First-principles data

1. tetragonal PdAuSn (space group I4mm): MACE-MPA-0 (machine-learned potential) (remark: without LO-TO splitting) ω_max(Γ) 134 cm-1
2. rhombohedral Pt3Zn2 (space group R-3m): SevenNet-l3i5 (machine-learned potential) (remark: without LO-TO splitting) ω_max(Γ) 238 cm-1